Q: What does r2SCAN+SOC give for Ba2ZnAl (space group Imm2) (remark: doubtful: it includes the strain energy of another functional's geometry)?
A: The formation enthalpy is -0.17 eV atom⁻¹.

Q: What does PBEsol give for W3TaSi8 (space group Cmmm)?
A: The formation enthalpy is -0.46 eV atom⁻¹.